First-principles data

With HSE06 (partly with r2SCAN force constants) + T-matrix and Boltzmann transport, we obtain for calcium replacing silicon (Ca_Si) in zinc blende SiC (charge -1, 1 unpaired electron, no free-carrier scattering, 1e20 defects/cm³) (remark: the same calculation in r2SCAN missed its lab check on dopants that give free carriers; the defect's scattering is probably a little low; leaves out scattering by the defect's spin or reorientation; from a small supercell, whose images affect the defect strongly) an average phonon-defect relaxation rate 1/τ at 2 THz, force-constant change only of 0.52 ns⁻¹, an average phonon-defect relaxation rate 1/τ at 3 THz, force-constant change only of 3.4 ns⁻¹, an average phonon-defect relaxation rate 1/τ at 4 THz, force-constant change only of 22 ns⁻¹, an average phonon-defect relaxation rate 1/τ at 6 THz, force-constant change only of 270 ns⁻¹, an average phonon-defect relaxation rate 1/τ at 8 THz, force-constant change only of 140 ns⁻¹ and an average phonon-defect relaxation rate 1/τ at 12 THz, force-constant change only of 65 ns⁻¹. Calculations on Al on In's site in bixbyite In2O3 (Ia-3) (S6-symmetric In site, charge +2, no free-carrier scattering, 1e20 defects/cm³) with r2SCAN + T-matrix and Boltzmann transport (remark: this method missed its lab check on dopants that give free carriers; the defect's scattering is probably a little low) yield an average phonon-defect relaxation rate 1/τ at 0.5 THz, force-constant change only of 0.14 ns⁻¹, an average phonon-defect relaxation rate 1/τ at 1 THz, force-constant change only of 2.8 ns⁻¹, an average phonon-defect relaxation rate 1/τ at 1.5 THz, force-constant change only of 23 ns⁻¹, an average phonon-defect relaxation rate 1/τ at 2 THz, force-constant change only of 82 ns⁻¹, an average phonon-defect relaxation rate 1/τ at 3 THz, force-constant change only of 110 ns⁻¹ and an average phonon-defect relaxation rate 1/τ at 4 THz, force-constant change only of 110 ns⁻¹. Calculations on manganese replacing aluminum (Mn_Al) in 2H-AlN (neutral, 4 unpaired electrons, 1e20 defects/cm³) with r2SCAN + T-matrix and Boltzmann transport (remark: this method missed its lab check; leaves out scattering by the defect's spin or reorientation) yield an average phonon-defect relaxation rate 1/τ at 2 THz, force-constant change only of 0.77 ns⁻¹, an average phonon-defect relaxation rate 1/τ at 3 THz, force-constant change only of 4.2 ns⁻¹, an average phonon-defect relaxation rate 1/τ at 4 THz, force-constant change only of 15 ns⁻¹, an average phonon-defect relaxation rate 1/τ at 6 THz, force-constant change only of 98 ns⁻¹, an average phonon-defect relaxation rate 1/τ at 8 THz, force-constant change only of 81 ns⁻¹ and an average phonon-defect relaxation rate 1/τ at 12 THz, force-constant change only of 45 ns⁻¹. Calculations on indium replacing tin (In_Sn) in rutile SnO₂ (P4₂/mnm, tetragonal) (charge -1, no free-carrier scattering, 1e20 defects/cm³) with PBEsol (partly with r2SCAN force constants) + T-matrix and Boltzmann transport (remark: the same calculation in r2SCAN missed its lab check on dopants that give free carriers; the defect's scattering is probably a little low) yield an average phonon-defect relaxation rate 1/τ at 1.5 THz, force-constant change only of 0.13 ns⁻¹, an average phonon-defect relaxation rate 1/τ at 2 THz, force-constant change only of 0.63 ns⁻¹, an average phonon-defect relaxation rate 1/τ at 3 THz, force-constant change only of 20 ns⁻¹, an average phonon-defect relaxation rate 1/τ at 4 THz, force-constant change only of 12 ns⁻¹, an average phonon-defect relaxation rate 1/τ at 6 THz, force-constant change only of 48 ns⁻¹ and an average phonon-defect relaxation rate 1/τ at 8 THz, force-constant change only of 25 ns⁻¹. With PBEsol (partly with r2SCAN force constants) + T-matrix and Boltzmann transport, we obtain for W on Ga's site in β-Ga2O3 (C2/m) (octahedral Ga site, charge +3, no free-carrier scattering, 1e20 defects/cm³) (remark: the same calculation in r2SCAN missed its lab check on dopants that give free carriers; the defect's scattering is probably a little low; the change in the bonds probably reaches beyond the atoms calculated) an average phonon-defect relaxation rate 1/τ at 1.5 THz, force-constant change only of 150 ns⁻¹, an average phonon-defect relaxation rate 1/τ at 2 THz, force-constant change only of 230 ns⁻¹, an average phonon-defect relaxation rate 1/τ at 3 THz, force-constant change only of 160 ns⁻¹, an average phonon-defect relaxation rate 1/τ at 4 THz, force-constant change only of 130 ns⁻¹ and an average phonon-defect relaxation rate 1/τ at 6 THz, force-constant change only of 130 ns⁻¹. With PBEsol (partly with r2SCAN force constants) + T-matrix and Boltzmann transport, we obtain for zirconium replacing zinc (Zr_Zn) in wurtzite ZnO (charge +2, no free-carrier scattering, 1e20 defects/cm³) (remark: the same calculation in r2SCAN missed its lab check on dopants that give free carriers; the defect's scattering is probably a little low; the change in the bonds probably reaches beyond the atoms calculated) an average phonon-defect relaxation rate 1/τ at 1.5 THz, force-constant change only of 45 ns⁻¹, an average phonon-defect relaxation rate 1/τ at 2 THz, force-constant change only of 46 ns⁻¹, an average phonon-defect relaxation rate 1/τ at 3 THz, force-constant change only of 39 ns⁻¹ and an average phonon-defect relaxation rate 1/τ at 4 THz, force-constant change only of 31 ns⁻¹. Calculations on boron replacing magnesium (B_Mg) in periclase (MgO) (charge -1, B relaxed off the site, no free-carrier scattering, 1e20 defects/cm³) with r2SCAN + T-matrix and Boltzmann transport (remark: this method missed its lab check on dopants that give free carriers; the defect's scattering is probably a little low) yield an average phonon-defect relaxation rate 1/τ at 2 THz, force-constant change only of 1.2 ns⁻¹, an average phonon-defect relaxation rate 1/τ at 3 THz, force-constant change only of 9.7 ns⁻¹, an average phonon-defect relaxation rate 1/τ at 4 THz, force-constant change only of 140 ns⁻¹, an average phonon-defect relaxation rate 1/τ at 6 THz, force-constant change only of 190 ns⁻¹, an average phonon-defect relaxation rate 1/τ at 8 THz, force-constant change only of 170 ns⁻¹ and an average phonon-defect relaxation rate 1/τ at 12 THz, force-constant change only of 210 ns⁻¹. Calculations on an iron interstitial defect (Feᵢ) in zinc blende GeSi (ordered model, neutral, 2 unpaired electrons, 1e20 defects/cm³) with PBEsol (partly with r2SCAN force constants) + T-matrix and Boltzmann transport (remark: the same calculation in r2SCAN missed its lab check; leaves out scattering by the defect's spin or reorientation; from a small supercell, whose images affect the defect strongly; the real, disordered material conducts heat much less well) yield an average phonon-defect relaxation rate 1/τ at 0.5 THz, force-constant change only of 0.0023 ns⁻¹, an average phonon-defect relaxation rate 1/τ at 1 THz, force-constant change only of 0.041 ns⁻¹, an average phonon-defect relaxation rate 1/τ at 1.5 THz, force-constant change only of 0.34 ns⁻¹, an average phonon-defect relaxation rate 1/τ at 2 THz, force-constant change only of 5.3 ns⁻¹, an average phonon-defect relaxation rate 1/τ at 3 THz, force-constant change only of 36 ns⁻¹ and an average phonon-defect relaxation rate 1/τ at 4 THz, force-constant change only of 32 ns⁻¹. Calculations on tin replacing antimony (Sn_Sb) in cubic AlSb (charge -1, no free-carrier scattering, 1e20 defects/cm³) with HSE06 (partly with r2SCAN force constants) + T-matrix and Boltzmann transport (remark: the same calculation in r2SCAN missed its lab check on dopants that give free carriers; the defect's scattering is probably a little low; the change in the bonds probably reaches beyond the atoms calculated) yield an average phonon-defect relaxation rate 1/τ at 0.5 THz, force-constant change only of 0.0044 ns⁻¹, an average phonon-defect relaxation rate 1/τ at 1 THz, force-constant change only of 0.084 ns⁻¹, an average phonon-defect relaxation rate 1/τ at 1.5 THz, force-constant change only of 1.2 ns⁻¹, an average phonon-defect relaxation rate 1/τ at 2 THz, force-constant change only of 14 ns⁻¹ and an average phonon-defect relaxation rate 1/τ at 3 THz, force-constant change only of 15 ns⁻¹. Calculations on Fe on Hf's site in monoclinic HfO2 (P21/c) (charge -1, 5 unpaired electrons, no free-carrier scattering, 1e20 defects/cm³) with PBEsol (partly with r2SCAN force constants) + T-matrix and Boltzmann transport (remark: the same calculation in r2SCAN missed its lab check on dopants that give free carriers; the defect's scattering is probably a little low; leaves out scattering by the defect's spin or reorientation; the host's anharmonic force constants fit less well than usual) yield an average phonon-defect relaxation rate 1/τ at 1.5 THz, force-constant change only of 4.4 ns⁻¹, an average phonon-defect relaxation rate 1/τ at 2 THz, force-constant change only of 39 ns⁻¹, an average phonon-defect relaxation rate 1/τ at 3 THz, force-constant change only of 72 ns⁻¹, an average phonon-defect relaxation rate 1/τ at 4 THz, force-constant change only of 47 ns⁻¹, an average phonon-defect relaxation rate 1/τ at 6 THz, force-constant change only of 58 ns⁻¹ and an average phonon-defect relaxation rate 1/τ at 8 THz, force-constant change only of 69 ns⁻¹. Calculations on bismuth replacing phosphorus (Bi_P) in ZB InP (neutral, 1e20 defects/cm³) with r2SCAN + T-matrix and Boltzmann transport (remark: this method missed its lab check) yield an average phonon-defect relaxation rate 1/τ at 0.5 THz, force-constant change only of 0.013 ns⁻¹, an average phonon-defect relaxation rate 1/τ at 1 THz, force-constant change only of 0.41 ns⁻¹, an average phonon-defect relaxation rate 1/τ at 1.5 THz, force-constant change only of 24 ns⁻¹, an average phonon-defect relaxation rate 1/τ at 2 THz, force-constant change only of 47 ns⁻¹ and an average phonon-defect relaxation rate 1/τ at 3 THz, force-constant change only of 29 ns⁻¹. Calculations on Y on Si's site in diamond cubic Si (Fd-3m) (charge -1, Y relaxed off the site, no free-carrier scattering, 1e20 defects/cm³) with PBEsol (partly with r2SCAN force constants) + T-matrix and Boltzmann transport (remark: the same calculation in r2SCAN missed its lab check on dopants that give free carriers; from a small supercell, whose images affect the defect strongly; rough, as it relaxed to another structure than r2SCAN's; that move may be an artifact of one k-point; rough, as its distortion may be an artifact of one k-point) yield an average phonon-defect relaxation rate 1/τ at 1 THz, force-constant change only of 0.93 ns⁻¹, an average phonon-defect relaxation rate 1/τ at 1.5 THz, force-constant change only of 7.3 ns⁻¹, an average phonon-defect relaxation rate 1/τ at 2 THz, force-constant change only of 190 ns⁻¹, an average phonon-defect relaxation rate 1/τ at 3 THz, force-constant change only of 240 ns⁻¹, an average phonon-defect relaxation rate 1/τ at 4 THz, force-constant change only of 180 ns⁻¹ and an average phonon-defect relaxation rate 1/τ at 6 THz, force-constant change only of 160 ns⁻¹.